Calculated properties

Na2RhF6 in P-31m, #162, neutral interstitial Na, supercell size: 27 atoms, reference: pure elements by DFT-PBEsol (remark: doubtful) -> formation energy -3.7 eV
Ca2CdSb2(010) surface in Pnma, #62, 9.2 Å thick by AM05 -> IP 3.8 eV
SrCuInS3(001) surface in P2_1/m, #11, 8.1 Å thick by hybrid DFT (HSE06) -> surface energy γ 0.4 J/m^2
Sc2N(11-20) surface in P6_3mc, #186, 8.0 Å thick by HISS -> electron work function 3.2 eV
Zr2Ta2Se7S in P3m1, #156, dopants on mutually distant sites by vdW-DF3-opt1 (remark: doubtful: it includes the strain energy of another functional's geometry) -> pair interaction energy (negative = attractive) -0.110 eV
CaIr2Al9 in P6/mmm, #191 by DFT (r2SCAN) -> a-axis lattice constant 8.125 Å, lattice parameter c 3.929 Å
Ca8PtIn2 in C2/m, #12 by OFR2 (remark: doubtful: it includes the strain energy of another functional's geometry) -> E_f -0.4 eV/atom
Hf5C4N(100) surface in C2/m, #12, 14.1 Å thick by BEEF-vdW -> electron work function 4.3 eV
Ag5Cu2 in R-3m, #166 by EAM (force field) -> atomic volume 16 Å^3/atom
Pt2Ag3 in R-3m, Zn substituting for Ag (next to 6 Ag and 6 Pt), 1 in 21 by BEEF-vdW -> DOS within ~0.4 eV of EF 0.397 states/eV per atom
6H-BaFeO3 in P63/mmc by hybrid DFT (HSE06) -> DOS within ~0.4 eV of EF 0.147 states/eV per atom, spin polarization ratio near the Fermi energy 99.95 %, maximum local spin moment 4.000 μ_B
In3Se2S in P3m1 by DD-RSH-CAM -> calculated widest band gap in the vicinity of the Fermi level 1.467 eV, calculated energy separation between the highest filled and lowest empty states 1.467 eV
Nb4InSiC2 in P-6m2, #187, neutral interstitial Nb, supercell size: 32 atoms, reference: pure elements by r²SCAN+SOC (remark: doubtful: it includes the strain energy of another functional's geometry) -> formation energy 1.6 eV
CoNi2Al4 in R-3m, Au substituting for Ni, 1 in 8 by vdW-DF-cx -> DOS within ~0.4 eV of EF 0.307 states/eV per atom
In3Al3P5Sb in Cm, #8, neutral P vacancy defect (site 1 of 5), supercell size: 36 atoms by HISS (remark: doubtful) -> calculated widest band gap in the vicinity of the Fermi level 0.566 eV, cell spin magnetic moment 1 μ_B
Sc5SbSe5(100) surface in C2/m, #12, 11.5 Å thick by r²SCAN+SOC (remark: doubtful: it includes the strain energy of another functional's geometry) -> surface energy γ 1.3 J/m^2